PBEsol gives an As dopant on a Si site in NiCo3Si8 (space group Pm-3m, cubic) (As doping level: 12.5%) a unit-cell parameter a of 5.372 Å, a mean distance between the dopant and its 4 nearest neighbours of 2.356 Å and a ΔV/V (per-atom volumes) of 2.751 %.